Computed values

According to MACE-MPA-0 (machine-learned potential), the neutral S$_{\mathrm{W}}$ defect in tungstenite (WS$_2$) in P6$_3$/mmc (24-atom simulation cell, W-rich chemical potentials) (remark: doubtful: it includes the strain energy of another functional's geometry) has a formation energy of 6.53 eV.